Calculated properties

HSE06 at r²SCAN's lattice run on cubic yttrium oxide, N–Si complex (N_O–Si_Y), charge -2, C1 symmetry, local vibrational mode: the highest of 3, mainly a stretch of Si-N (remark: its lab check passed, but had no case like this) finished: harm. freq. = 872 cm^-1
PBEsol on HSE06 geometries run on aluminum nitride, Ni dopant on an Al site, charge -1, spin 1, about Cs symmetry, nucleus: Ni with 4 N at 2.01 to 2.03 Å, part of the defect and with the most spin (remark: transition-metal guests' couplings missed their lab check; the orbital term is left out, and may be large) finished: ⁶¹Ni anisotropic hyperfine interaction constant b (A_∥ = a + 2b) = 14.3 MHz
r²SCAN+rVV10 run on α-cristobalite SiO2(101) with 4.9 single silanols per nm², band of the O-H stretch of hydrogen-bonded OH bonded to La and Si (the higher in wavenumber of 2 such; one mode per cell) at the reacting site before the step La-O-H* + Hf(NMe2)4 → La-O-Hf(NMe2)3* + HNMe2 (earlier: LaCp3 binds at O-H and loses Cp as CpH, then H2O replaces the grafted group's Cp with OH, releasing CpH (twice)), 1.6 nm² cell (remark: other bonds also changed, which the equation doesn't show) finished: ⟨d⟩ of the stretching bonds = 0.988 Å, axial component of the bond's Cartesian interatomic force constant = 37.7 eV/Å², hydrogen-bonding distance r(H···O) = 1.81 Å
PBEsol on HSE06 geometries run on monoclinic hafnium oxide (#14), F–Sc complex (F_O–Sc_Hf), charge +1, spin 1/2, on the O site with 3 Hf at a mean 2.08 Å, about C1 symmetry, nucleus: O with 3 Hf at 2.04 to 2.19 Å, 2.69 Å from the atom with the most spin finished: ¹⁷O isotropic hyperfine coupling constant = -7.10 MHz, axial component of the ¹⁷O hyperfine tensor, (A∥ − A_iso)/2 = -13.3 MHz, C_Q(¹⁷O) = -1.49 MHz, ∫(ρ↑ − ρ↓) dV over the atom's Voronoi cell = 0.086 electrons
r²SCAN + T-matrix and Boltzmann transport run on cubic diamond (carbon), I on a lattice site, charge +2, 1 unpaired electron, no free-carrier scattering (remark: this method missed its lab check on dopants that give free carriers; leaves out scattering by the defect's spin or reorientation) finished: critical defect concentration for a 10% drop in κ_L at room temperature = 7.2e+17 cm^-3, critical defect concentration for a 50% drop in κ_L at room temperature = 1e+19 cm^-3
LDA run on zinc blende polymorph of Zn₀.₆₇Mg₀.₃₃O with an anion-site Se fraction of 2.08%, stress-free, one quasi-random Zn32Mg16O47Se cell (remark: not checked against measurements) finished: relative energy (wurtzite phase = 0) = 21.9 meV per formula unit
rev-vdW-DF2//r²SCAN+rVV10 run on β-Si₃N₄(0001) surface with 6.0 NH₂ and 6.0 NH groups per nm², etch step (*N)SiF3 + HF(g) → *NH + SiF4(g) (HF breaking the last Si-N back bond; once the site has reacted with 2 HF; the site also has a dative bond), 1.50 nm² cell (remark: not checked against measurements; other bonds change too; the by-product is still bonded; the reference surface relaxed to a lower form) finished: reaction energy before product desorption, relative to the separated reactants = -1.26 eV, desorption energy of the product molecule = 0.64 eV
r2SCAN run on amorphous indium-gallium oxide (2:1 In:Ga), O atom (of those within 4 Å) whose 1s level changes most at interstitial H (charge -1) (remark: such values missed their lab check; a learned potential made the glass; some sites aren't minima in HSE06; some sites include a lasting rearrangement of the glass; most sites probably have a lower form) finished: 32-site mean of the magnitude of C_Q = eQV_zz/h for O-17 = 3.93 MHz, smallest magnitude of C_Q = e²qQ/h for ¹⁷O among 32 sites = 1.67 MHz, largest absolute ¹⁷O NQCC (C_Q) of 32 oxygen sites = 6.79 MHz, 1σ spread in the magnitude of C_Q(¹⁷O) across 32 sites = 1.41 MHz, average magnitude of C_Q = e²qQ/h for ¹⁷O over the 10 sites with a bonding environment of 2 In and 1 Ga = 4.69 MHz, average magnitude of C_Q = e²qQ/h for ¹⁷O over the 3 sites with a bonding environment of 2 In and 2 Ga = 2.32 MHz
PBEsol on r²SCAN geometries run on titanium disilicide (#70), vacancy-mediated Sc diffusion, on Ti's site, paired with a vacancy of Ti, axes a < b < c (remark: not checked against measurements) finished: solute–vacancy binding enthalpy at 0 K (positive when the pair is bound) = 0.10 eV
r2SCAN run on amorphous Ga2O3, O atom (bonded to 3 Ga; 3.75 Å from the defect) at interstitial H (charge -1; as H on metal; nearest metals Ga at 1.6 Å, Ga at 2.3 Å, Ga at 3.0 Å, Ga at 3.1 Å and Ga at 3.2 Å) (remark: such values missed their lab check; a learned potential made the glass; usually not the lowest form at this charge) finished: ¹⁷O QCC (C_Q) = 5.11 MHz, EFG asymmetry parameter η = 0.31
r²SCAN ΔSCF on r²SCAN+rVV10 geometries run on bare Pt(111) slab, surface Pt atom (bonded to 9 Pt, and to N of the adsorbate; 0.4 Å above the adsorbate-free surface's top heavy atom; one of 3 alike) beside intact adsorbed HfCp(NMe2)3, coverage 0.94 per nm² (remark: its lab check passed, but had no case like this) finished: BE(Pt 4f7/2) relative to the Fermi edge with single-line experimental calibration = 71.49 eV, Pt 4f7/2 core-level shift with respect to the substrate line = 0.42 eV, initial-state term of ΔE_B(Pt 4f7/2) relative to the substrate line = 0.29 eV, final-state (screening) contribution to the Pt 4f7/2 binding energy shift from the substrate line = 0.13 eV
r2SCAN run on scandium (#194), brittle cleavage parallel to the (112̄0) crystallographic plane, cut between atomic planes 1.67 Å apart (remark: a lower, probably false magnetic state was set aside) finished: cleavage stress σ at an opening of 0.15 Å (unrelaxed) = 4.86 GPa, cleavage stress σ at an opening of 0.3 Å (unrelaxed) = 8.24 GPa, cleavage stress σ at an opening of 0.45 Å (unrelaxed) = 10.3 GPa, cleavage stress σ at an opening of 0.6 Å (unrelaxed) = 11.5 GPa, cleavage stress σ at an opening of 0.8 Å (unrelaxed) = 12.1 GPa, cleavage stress σ at an opening of 0.9 Å (unrelaxed) = 12.2 GPa
optB88-vdW on rev-vdW-DF2 geometries run on adsorbate-free Rh(111) surface, ordered monolayer of the sulfonic acid C6H6O3S (R-SO3H → RSO3* + ½ H2, R = phenyl), 3.22 molecules per nm², 1 per cell (remark: this kind of calculation missed its lab check; such changes were mostly too negative; noisy by about 0.05 eV) finished: WF shift vs. uncoated substrate = -2.47 eV
r2SCAN run on Ar-segregated Cu(111)/Ru(0001) coincidence interface, one solute atom per 0.72 nm², matched at 13:12 surface cells, rotated by 16.1°, Ru strained by -2.7% and -2.7% (remark: not checked against measurements; an idealized interface, with no sites tried inside the Ru; the conductor would break within itself first) finished: free-surface segregation energy E_seg (substitutional site in bulk Cu → Ru fracture surface, negative if bound) = -6.03 eV
PBEsol run on P42/nmc tetragonal Hf₀.₅Zr₀.₅O₂, Sr on 3.12% of cation sites, compensating O vacancies on 1.56% of O sites, clamped to the polar phase's (111) plane at +1% biaxial strain, in its own lowest orientation, one quasi-random Zr16Hf15SrO63 cell (remark: the same calculation in r2SCAN+rVV10 missed its lab check) finished: total energy relative to the ferroelectric orthorhombic (Pca2_1) film = 30.2 meV per formula unit
rev-vdW-DF2 run on SiH₂I₂(ads) → SiH₂I(ads) + I(ads) on Ni-terminated δ-Ni₂Si(100) (axes b < a < c), Si-precovered at 13.4 nm⁻², 1.05 nm² cell (remark: this method missed its lab check on clean surfaces' barriers; the surface itself rearranges; the saddle is mainly another motion than the bond's breaking; it binds differently on the clean surface) finished: ΔΔE_TS (covered − clean, each vs. gas phase) = 1.94 eV
LAK ΔSCF on r²SCAN geometries run on amorphous In-Ga-Zn oxide (In:Ga:Zn = 1:3:2), Zn atom (neighbours O at 1.95, 1.97 and 2.01 Å; H at 1.72 Å; nearest metal Zn at 2.89 Å; 1.7 Å from the defect) at an O vacancy holding two H (charge 0; as two H on metals; the missing O was bonded to 1 Ga and 3 Zn; nearest metals Zn at 1.7 Å, Zn at 2.0 Å, Ga at 2.3 Å, Zn at 2.9 Å and Ga at 3.2 Å) (remark: not checked against measurements; a learned potential made the glass) finished: Zn 2p XPS binding energy shift vs. the mean over Zn atoms in the defect-free film = 0.18 eV
HSE06 ΔSCF on r²SCAN geometries run on amorphous 10:1:1 indium-gallium-zinc oxide, In atom (neighbours O at 2.08, 2.10, 2.16 and 2.17 Å; H at 1.89 Å; nearest metal Ga at 3.22 Å; 1.89 Å from the defect) at two interstitial H from a split H2 (charge 0; as one H on metal and a hydroxyl; the metals nearest to either H are In at 1.9 Å, In at 2.0 Å, In at 2.5 Å, In at 2.6 Å and In at 2.7 Å) (remark: not checked against measurements; a learned potential made the glass) finished: In 3d XPS binding energy shift vs. the mean over In atoms in the defect-free film = 0.14 eV
r²SCAN with half a core hole run on amorphous 3:1:2 indium-gallium-zinc oxide, O atom (neighbours Zn at 2.04 Å (which has 4 O), In at 2.07 Å (6 O), In at 2.24 Å (5 O), In at 2.29 Å (5 O); 2.71 Å from the defect) at an O vacancy (charge 0; the missing O was bonded to 3 In; nearest metals In at 1.3 Å, In at 1.9 Å, In at 2.6 Å, In at 3.6 Å and Zn at 3.8 Å), 1 eV broadening, energy scale calibrated to ZnO's measured peak (remark: such values missed their lab check; a learned potential made the glass) finished: leading-edge position of the O K-edge XAS at σ_abs = 0.25 Mb = 530.72 eV, absorption-weighted mean photon energy ⟨E⟩ at the O K edge from 528 to 548 eV = 538.49 eV, energy position of peak 1 of 3 in the O K-edge X-ray absorption near-edge structure = 533.5 eV, O K-edge photoabsorption peak location (no. 2 of 3) = 539.0 eV, photon energy at the 3rd of 3 O K-edge absorption maxima = 546.0 eV
r2SCAN run on a-InGaZnO₄ model prepared by cooling at 3 K/ps, O atom (bonded to 2 In, 1 Ga and 1 Zn; to 2 In and 1 Ga without the defect; 2.90 Å from the defect) at an O vacancy (charge 0; the missing O was bonded to 2 In and 2 Zn; nearest metals In at 1.9 Å, In at 1.9 Å, Zn at 2.2 Å, Zn at 2.3 Å and Ga at 3.4 Å) (remark: such values missed their lab check; a learned potential made the glass; the sign means little, as η is near 1) finished: ¹⁷O QCC (C_Q) = -2.71 MHz, EFG asymmetry parameter η = 0.96
rev-vdW-DF2 run on Al(C₂H₅)F₂* → Al(C₂H₅)F* + F* on the Al-terminated Ni₂Al₃(101̄1) surface (remark: this method puts whole depositions too far uphill) finished: reaction energy for separately adsorbed reactants and products = 0.38 eV
DD-r²SCAN run on zircon-type hafnium silicate, Mn dopant on a Hf site, net spin 4 μB at charge +1 and 3 μB at charge 0 (remark: the spin is unsure) finished: configuration coordinate displacement ΔQ for the +1/0 transition = 2.76 amu^½ Å, largest shift in atomic position between the relaxed +1 and 0 charge states = 0.15 Å
ωB97X-D3(BJ) run on gaseous IrH(hfac)(CH3)(CO)2, hfac: hexafluoroacetylacetonate finished: magnitude of the dipole moment = 1.59 D
rev-vdW-DF2 run on HN(CH3)2 adsorbed on Ni/Si-terminated NiSi(010) (axes b < a < c) (remark: this method missed its lab check) finished: adsorption energy E_ads (negative = bound) = -1.45 eV, formation energy relative to CH₄(g), NH₃(g) and H₂(g) = 0.44 eV
G₀W₀@r²SCAN + r²SCAN+rVV10 relaxation energies run on ordered AlSb₀.₅As₀.₅ (#115), F interstitial, an ordered alloy (remark: not converged with the cell's size; a lower state may be missing; spin-orbit coupling matters here, and is left out; not checked against measurements) finished: acceptor ionization energy (0/−) = 0.33 eV
rev-vdW-DF2//r²SCAN+rVV10 run on Si(110) surface with each topmost Si atom bonded to one F atom, etch step (*Si)(*SiF)2SiF + Cl2(g) → (*Si)(*SiF)SiClF + *SiClF (Cl2 breaking the Si-Si chain bond), 1.25 nm² cell (remark: not checked against measurements; other bonds change too) finished: reaction energy E_rxn of product formation at the best site located, referenced to infinitely separated reactants = -1.88 eV
r²SCAN+rVV10 run on α-AlF3(01-12) with one added AlF3 unit, reaction Al* + 3 F* + 3 H2O(g) → Al(OH)3(g) + 3 HF(g) at the added Al atom (originally bonded to 5 F), 1.92 nm² cell (remark: this method missed its lab check on which materials etch) finished: overall reaction energy, normalised to the number of atoms removed = 4.96 eV
r2SCAN run on 4H-silicon carbide (#186), Mg–O complex (Mg_Si–O_C), 4H polytype, charge -1, Cs symmetry, local vibrational mode: the only one, in a phonon gap (remark: its lab check passed, but had no case like this) finished: harm. freq. = 657 cm^-1
r²SCAN+rVV10 run on free-standing Hf₀.₅Zr₀.₅O₂ slab (parent phase: polar orthorhombic Pca21, orientation: (101), cation layers: 8), polar axis c, Hf and Zr in alternate planes, with 3 NH3 taken up on each face per 37 Å² cell (remark: not checked against measurements; it may have no barrier to the lower form; only metastable) finished: average Bader charge of 3-fold coordinated O on the positive polar surface = -1.31 e, ⟨d(M–OH)⟩ for μ_2-OH on the P+ face = 2.19 Å, mean q_Bader of OH bound to 2 cations (P+ surface) = -0.73 e
binary-encounter-Bethe (BEB) theory on G0W0 levels//ωB97X-D3(BJ) run on gaseous AsCl2(NCO), name: dichloro(isocyanato)arsine (remark: not checked against measurements) finished: peak position of the electron-impact ionization cross section = 75 eV
RPBE on rescaled r²SCAN geometries run on tantalum carbide (#225), one S atom captured by the C monovacancy (remark: not checked against measurements; the small cell strains the interstitial, raising its energy) finished: log10 of the vacancy concentration per host atom required to trap 50% of the S at 100 °C = -73.8, log10 of the vacancy concentration per host atom required to trap 50% of the S at 400 °C = -40.5, log10 of the vacancy concentration per host atom required to trap 50% of the S at 800 °C = -25.1
HSE06 run on tetragonal strontium titanate, Ru dopant on a Ti site, charge +1, spin 3/2, about C1 symmetry, nucleus: O with 1 Ru at 1.90 Å, 1 Ti at 2.09 Å and 2 Sr at 2.72 Å, 1.9 Å from the atom with the most spin (remark: some of the distortion may be the host's own) finished: PAW-sphere p spin population of the atom = 0.133 electrons